crystal	symmetry	case	theory	result	experimental value
tetragonal Cu4 Ni4 Rh1(001) surface	I4/mmm, #139	5.3 Å film	DFT (PBEsol)	work function 4.94 eV	-
cubic BaSi₂(001) surface	-	5.0 Å film	sX-LDA	calculated band gap 0.00 eV	bulk BaSi2 (phase not stated): band gap 1.3 eV (approximate value)